DFT results

Compound & Theory & Al-I separation at the saddle point for the dissociating bond [Å] & Absolute value of the transition-state imaginary frequency, frozen slab [cm⁻¹] & net Bader charge of the adsorbate at the transition state [e] & ZPE correction to the forward barrier [eV] \\
\hline
elementary step AlBrI* + * → AlBr* + I* on Al$_{3}$Ti(110) with Al termination & rev-vdW-DF2 & 3.33 & 25 & -0.83 & -0.01 \\
splitting of chemisorbed AlI$_{4}$ into adsorbed AlI$_{3}$ and an iodine adatom on Al-terminated θ-CuAl$_{2}$(001) & rev-vdW-DF2 & 4.06 & 11 & -1.84 & 0.01 \\
the reaction AlH2I* → AlH2* + I* on Mo(110) & rev-vdW-DF2 & 3.55 & 36 & -0.37 & -0.01 \\
the reaction Al(CH2CHCH2)I* → Al(CH2CHCH2)* + I* on Al/Co-terminated CoAl(110) & rev-vdW-DF2 & 3.67 & 10 & -0.03 & 0.00 \\
elementary step AlBrI* + * → AlBr* + I* on Al$_{3}$Ta(110) with Al termination & rev-vdW-DF2 & 5.01 & 18 & -0.65 & -0.01 \\